At the PBEsol+DMFT level, Co$_{2}$Ga$_{2}$Sc in I4/mmm shows a calculated VBM–CBM gap of 0.00 eV.